When K₂LiAsF₆ (Fm3̄m, no. 225) is calculated with r2SCAN with spin–orbit coupling, the hole-band spin splitting is 0.00 meV, the valence-band spin-splitting constant is 0.00 eV Å, the conduction-band spin splitting is 0.00 meV and the spin-splitting coefficient αCB is 0.00 eV Å.

When C₂₈H₃₀N₄O₂S₂ (P1̄, no. 2) is calculated with r2SCAN with spin–orbit coupling, the hole-band spin splitting is 0.00 meV, the valence-band spin-splitting constant is 0.00 eV Å, the conduction-band spin splitting is 0.00 meV and the spin-splitting coefficient αCB is 0.00 eV Å.